Simulation summary

Within DD-PBE0 on HSE06 geometries, the H_{i}–N_{P} center in zincblende gallium monophosphide (F-43m) (charge 0, spin 1/2, about C3v symmetry, nucleus: P with 4 Ga at 2.36 Å, 4.32 Å from the atom with the most spin, mean of 3 alike) (remark: the isotropic part lacks core polarization) is found to have an A_iso(³¹P) of -2.76 MHz and a ³¹P anisotropic hyperfine coupling constant b (A∥ = a + 2b) of 0.39 MHz.